B on In's site in free-standing monolayer InSe | DFT-HSE06 (remark: such sites, shapes and spins missed their lab check) | spin magnetic moment per supercell, charge state 0: 0.0 Bohr magnetons | nearest-neighbor B–Se distance in charge state 0: 2.12 Å | B Bader charge, charge state 0: 0.43 e
substitutional Br on the S site in freestanding 1T-HfS$_2$ monolayer | DFT-HSE06 (remark: such sites, shapes and spins missed their lab check) | spin magnetic moment per supercell, charge state +1: 0.0 Bohr magnetons | nearest-neighbor Br–Hf distance in charge state +1: 2.85 Å | Br Bader charge, charge state +1: -0.65 e
interstitial H near the interface of amorphous SiO2 on amorphous InGaZnO4, 1.0 Å into the amorphous InGaZnO4 from interface 1, bonded to 1 O at charge +1, bonded to 2 Ga at charge -1 | DFT-HSE06 (remark: one site in one model) | spin-only total magnetic moment of the supercell, charge state +1: 0.00 Bohr magnetons | H–O bond length, the shortest bond of the H atom, in charge state +1: 1.004 Å | IAO charge of the H atom, charge state +1: 0.38 e
Pd interstitial impurity inside a free-standing trigonal-prismatic (2H) WSe$_2$ monolayer | DFT-HSE06 (remark: the same atoms are lower as another defect; such sites, shapes and spins missed their lab check) | spin magnetic moment per supercell, charge state 0: 0.0 Bohr magnetons | nearest-neighbor Pd–Se distance in charge state 0: 2.31 Å | Pd Bader charge, charge state 0: -0.19 e | spin magnetic moment per supercell, charge state -1: 1 Bohr magnetons | nearest-neighbor Pd–Se distance in charge state -1: 2.36 Å | Pd Bader charge, charge state -1: -0.24 e